First-principles data

When triclinic Al2V2Rb2O7 (P1, no. 1) is calculated with DFT-r2SCAN, the largest on-site spin moment is 1.760 μ_B. When cubic ordered Sc0.75In0.25N (Pm-3m, no. 221) is calculated with r2SCAN0, the calculated minimum vertical band gap is 2.784 eV. We ran DFT-PBEsol on AgNO3 (R3m) and found that its heat of formation is -0.3 eV per atom. In the lab, AgNO3 (Pbca) shows a formation enthalpy of -0.2579 eV/atom (298 K). When trigonal ordered Ga0.5Al0.5P (P3m1, no. 156) (uniaxial strain ε = +1.6% along [0001]) is calculated with revPBE (remark: without LO-TO splitting), the highest-frequency Γ mode without LO–TO splitting is 415 1/cm. When monoclinic VTa3Ti4C8 (C2/m, no. 12) (uniaxial strain ε = +2.4% along [001]) is calculated with DFT-r2SCAN, the strain energy is 8.917 meV/atom and the uniaxial normal stress (compression negative) is 11.51 GPa. When Co2Si-type Ni2Ge (-1% (100) biaxial strain) is calculated with PET-OMat-S (machine-learned potential), the strain energy is 1.701 meV/atom and the mean in-plane normal stress in the tension-positive convention is -2.270 GPa. When orthorhombic AlBN2 (Pmm2, no. 25) (at 6 GPa) is calculated with rVV10, the calculated minimum vertical band gap is 3.016 eV. We ran DFT-PBEsol on orthorhombic MgB2Ge2 (Pnnm, no. 58) and found that its calculated band gap is 0.0 eV. When Ni2Ga3 (P-3m1) is calculated with DFT (LDA), the heat of formation is -0.5 eV per atom. We ran rev-vdW-DF2 on monoclinic In2Ge2O7 (uniaxial strain ε = -2% along [010]) (remark: doubtful) and found that its directionally averaged hole effective mass (harmonic mean) is 1.197 m_e. When eta-Sn4Au (Ccce, no. 68) is calculated with DFT (LDA), the heat of formation is -0.1 eV per atom. Experimentally, Sn4Au (η, Aea2) has a formation enthalpy of -38.7 kJ/mol (273 K). When trigonal Zn5MgO6 (P3m1, no. 156) (-3% (10-10) biaxial strain) is calculated with DFT-PBEsol, the strain energy is 12.11 meV/atom and the mean in-plane normal stress in the tension-positive convention is -5.178 GPa. We ran rev-vdW-DF2 on MoReS4 (P-6m2) and found that its volume is 18 A^3/atom. When a freestanding sheet of ordered WS1.5Se0.5 (-2% in-plane biaxial strain) is calculated with DFT-PBE (remark: doubtful), the electron affinity (EA) is 3.9 eV. When trigonal VFeNaF6 (P321, no. 150) is calculated with PBE+U, the heat of formation is -3.0 eV per atom. We ran PW91 on rhombohedral NiCo3Si4 (R3, no. 146) (-4.5% axial strain along [1-100] at fixed cross-section) and found that its density of electronic states g(E) within roughly 0.2 eV on either side of the Fermi level is 0.386 states/eV per atom. When orthorhombic Nb2Pd3S8 (Pbam, no. 55) is calculated with DFT-PBE, the volume is 22 A^3/atom. When triclinic Sn4Ge4Te9S3 (P1, no. 1) is calculated with rVV10, the calculated band gap is 0.3 eV. We ran HSE06@PBE on Ga5Al3Se8 (P3m1) (+1% biaxial strain in the (0001) plane) and found that its calculated minimum vertical band gap is 1.811 eV. We ran LAK on tetragonal SnTiBa2O6 (P4/mmm, no. 123) (+4.5% axial strain along [110] at fixed cross-section) and found that its strain energy is 23.83 meV/atom and its uniaxial normal stress (compression negative) is 12.28 GPa. We ran PBE0 on orthorhombic ordered Sn0.5Ge0.5O2 (Cmmm, no. 65) and found that its calculated minimum vertical band gap is 3.559 eV. When tetragonal ordered Sn2.5Ge1.5C (I-4m2, no. 119) is calculated with DFT-PBEsol, the heat of formation is 0.5 eV per atom. We ran PBE+U on triclinic V2Li3NaF12 (P1, no. 1) and found that its total magnetic moment per atom is 0.1 μB/atom. When MgSnN2 (R3m) is calculated with PW91 (remark: without LO-TO splitting), the highest-frequency Γ mode without LO–TO splitting is 632 1/cm.